First-principles data

LAK gives a two-dimensional structure of AlInO3 (fixed GaAlO3 cell) (remark: doubtful) a hole mass (harmonic mean over directions) of 6.191 m_e.